{"formula": "CdGa4As4S", "sg": "R3m", "case": "vacancy on the Ga sublattice, on the 3a site, fractional coordinates 0, 0, 0.6", "xc": "r2SCAN with HSE06 band edges", "remark": "further charges may be stable", "(3-/2-) defect level above the top of the valence band [eV]": 0.97, "(3-/2-) defect level below the bottom of the conduction band [eV]": 0.27}
{"formula": "InAsS3", "sg": "Cmc21", "case": "interstitial H atom", "xc": "r2SCAN+rVV10 with HSE06 band edges", "ZPL position for electron capture by a center of charge 0 [eV]": 1.03, "relaxation energy for electron capture in charge state 0 [eV]": 1.24}
{"formula": "CuInZrSe3", "sg": "Cmcm", "case": "vacancy on the In sublattice", "xc": "DD-RSH-CAM", "(-/0) defect level above the top of the valence band [eV]": 0.00, "(-/0) defect level below the bottom of the conduction band [eV]": 0.70}
{"formula": "Ga4SbAs3(100)", "sg": "P-43m", "case": "half a layer of As termination above 2 Ga", "xc": "r2SCAN+rVV10", "vertical relaxation of surface arsenic (negative towards the centre of the slab) [angstrom]": 0.05}